1. CdSnAsSb (I212121): r2SCAN E_form -0.13 eV atom⁻¹